| Compound | Method | Activation energy (Ea) relative to the adsorbed reactant state [eV] |
|---|---|---|
| the reaction P2* → 2 P* on Ir(111) | RPBE//rev-vdW-DF2 | 0.07 |